Within GGA-PBEsol, FeCo6Sb (P4/mmm, tetragonal) is found to have a ρ of 9.645 g/cm3, a mean NN distance of 2.457 Å, a cell length a of 3.603 Å, a c lattice constant of 7.044 Å and an average distance from the Co site to its 12 nearest neighbors of 2.530 Å.